DFT results

bismuth oxide BiO2 (space group P4_2/mnm), starting from the Imma phase | WC (remark: doubtful: it includes the strain energy of another functional's geometry) | energy of formation -1.00 eV per atom